rev-vdW-DF2 predicts that the band of the Sn-O stretch of OH bonded to Sn (one mode per cell) at the reacting site after the step Sn-O-H* + HfCl4 → Sn-O-HfCl3* + HCl (earlier: SnCl4 binds at O-H and loses Cl as HCl, then H2O replaces the grafted group's Cl with OH, releasing HCl (three times)) on α-cristobalite SiO2(101) with 4.9 single silanols per nm² (1.6 nm² cell) (remark: the product may have lower forms) has a mean length of the stretching bonds of 1.973 Å.